DFT results

Q: What does PBE give for hexagonal Mg₂ZnO₃ [P6̄m2, No. 187]?
A: The static k value is 10.3.